Simulation summary

Mg2HfO4 (P4122)
functional: DFT-r2SCAN
crystal density: 5.91 g/cm³
E_coh: 6.30 eV/atom

Zn16Hf7ZrO32 (C2/m)
functional: r2SCANh
crystal density: 6.77 g/cm³
formation energy ΔEcp relative to the most competing phases: 68 meV/atom

BiAsS3 (Pnma)
functional: DFT-r2SCAN
crystal density: 5.11 g/cm³
formation energy ΔEcp relative to the most competing phases: 51 meV/atom
E_coh: 3.03 eV/atom

HfTi3CN3 (Pm-3m)
functional: DFT-r2SCAN
crystal density: 7.62 g/cm³
formation energy ΔEcp relative to the most competing phases: 39 meV/atom
E_coh: 7.01 eV/atom
density of states at the Fermi energy: 0.36 per eV per atom

ErPt2Si2 (I4/mmm)
functional: DFT-r2SCAN
crystal density: 12.08 g/cm³
formation energy ΔEcp relative to the most competing phases: 67 meV/atom
density of states at the Fermi energy: 0.52 per eV per atom

SrLaN4 (C2)
functional: DFT-r2SCAN
crystal density: 5.23 g/cm³
formation energy ΔEcp relative to the most competing phases: 23 meV/atom
E_coh: 4.97 eV/atom
density of states at the Fermi energy: 0.48 per eV per atom

Na2CuTaSe4 (P-42m)
functional: DFT-r2SCAN
crystal density: 3.48 g/cm³
formation energy ΔEcp relative to the most competing phases: 38 meV/atom
E_coh: 3.97 eV/atom

Tb3GaS2 (I4/mmm), no spin
functional: DFT-HSE06
crystal density: 7.36 g/cm³